Computed values

* LaIr2 in Fd-3m, (100) surface, ending in half a plane of La over 2 Ir: DFT (r2SCAN) surface energy γ 1.77 J m-2